Calculated properties

Q: What does GIPAW in r²SCAN-L, on the structure from r²SCAN give for Hf3GeO8 (I-42m, No. 121) (element: O)?
A: The average ¹⁷O NMR shift δ is 254 ppm and the greatest oxygen-17 NMR shielding span is 108 ppm.